Computed values

formula & symmetry & system & theory & remark & lowest principal value of the saddle's elastic dipole less the ground state's orientation average (positive if it expands the crystal) [eV] & middle principal value of the saddle's elastic dipole less the ground state's orientation average (positive if it expands the crystal) [eV] & highest principal value of the saddle's elastic dipole less the ground state's orientation average (positive if it expands the crystal) [eV] \\
\hline
cubic BN & - & diffusion of interstitial S, path: the lowest for long-range travel, charge 0 & HSE06 & not checked against measurements & -25.3 & -3.2 & 23.1 \\
cubic BAs & F$\bar{4}$3m & diffusion of interstitial Br, path: the lowest for long-range travel, charge +1 & r²SCAN & an unconfirmed saddle; not checked against measurements & -7.7 & -5.9 & 16.0 \\
CuAu-type InGaAs$_2$ & - & diffusion of interstitial S, an ordered alloy, path: the lowest for long-range travel within one plane, charge 0 & HSE06 & a rival form or path lies close; not checked against measurements & -4.5 & -0.2 & 7.7 \\
Ta & Im-3m & Ti migration by the vacancy mechanism, path: the lowest for long-range travel, on Ta's site, paired with a vacancy of Ta & r²SCAN & a rival form or path lies close; the same calculation in PBEsol missed its lab check & -3.3 & 0.8 & 1.3 \\
Si$_2$N$_2$O & Cmc2$_1$ & diffusion of interstitial Sb, path: the lowest for long-range travel along one line, charge -1 & r²SCAN & a rival form or path lies close; not checked against measurements & -2.9 & 4.1 & 18.4 \\
bromellite (BeO) & - & diffusion of Be-site Ca via Be vacancies, path: the lowest for long-range travel within one plane, charge -2 & GGA-PBEsol & a rival form or path lies close; not checked against measurements & -5.6 & 3.7 & 6.6 \\
cubic Sc$_2$O$_3$ & Ia$\bar{3}$ & diffusion of Sc-site Y via Sc vacancies, path: the lowest for long-range travel along one line, charge -3 & r²SCAN & a rival form or path lies close; not checked against measurements & -10.2 & 0.5 & 11.6 \\
hafnon (HfSiO$_4$) & - & diffusion of interstitial K, path: the lowest for long-range travel along one line, charge +1 & GGA-PBEsol & not checked against measurements & -2.3 & 0.7 & 4.2 \\
monoclinic ZrO2 & P21/c & Mn migration by the interstitial mechanism, path: the lowest for long-range travel along one line, charge +2 & HSE06 & a change of spin could lower the barrier; a rival form or path lies close; the supercell may bias an open shell's anisotropy; not checked against measurements & 3.4 & 6.5 & 11.9 \\
rhombohedral perovskite LaAlO$_3$ & - & diffusion of interstitial K, path: the lowest for long-range travel, charge +1 & r²SCAN & rough, as the host's stress is far from linear; a rival form or path lies close; not checked against measurements & -7.0 & 4.9 & 21.0 \\
cubic Y$_2$O$_3$ & Ia$\bar{3}$ & diffusion of interstitial Hf, path: the lowest for long-range travel, charge +2 & GGA-PBEsol & not checked against measurements & -6.0 & 4.5 & 15.9 \\
GaP & - & diffusion of interstitial He, path: the lowest for long-range travel, charge 0 & GGA-PBEsol & not checked against measurements & -2.3 & 3.1 & 3.1 \\
rutile SnO$_2$ & P4$_2$/mnm & diffusion of interstitial He, path: the lowest for long-range travel along one line, charge 0 & GGA-PBEsol & not checked against measurements & 0.3 & 0.9 & 0.9 \\
zinc-blende ZnS & F-43m & Co migration by the interstitial mechanism, path: the lowest for long-range travel, charge +1 & GGA-PBEsol & not checked against measurements & 2.5 & 3.4 & 3.9 \\
CaF2 & Fm-3m & Al migration by the interstitial mechanism, path: the lowest for long-range travel, charge +1 & r²SCAN & a rival form or path lies close; not checked against measurements & -3.5 & -2.7 & 11.6 \\
3C-SiC & F$\bar{4}$3m & diffusion of interstitial vanadium, path: the lowest for long-range travel, charge +2 & HSE06 & a change of spin could lower the barrier; a rival form or path lies close; not checked against measurements & -12.8 & 3.6 & 19.1 \\
theta-Al2O3 & C2/m & Zn migration by the vacancy mechanism, path: the lowest for long-range travel along one line, on Al's site, paired with a vacancy of Al, charge -4 & r²SCAN & the pair may not be bound; a rival form or path lies close; not checked against measurements & 7.1 & 13.3 & 28.4 \\
ZnO & - & diffusion of interstitial Pd, path: the lowest for long-range travel, charge 0 & GGA-PBEsol & a rival form or path lies close; not checked against measurements & -0.6 & 0.3 & 1.0 \\
rutile GeO$_2$ & P4$_2$/mnm & diffusion of interstitial Pd, path: the lowest for long-range travel along one line, charge 0 & HSE06 & a rival form or path lies close; not checked against measurements & -7.6 & 1.7 & 6.4 \\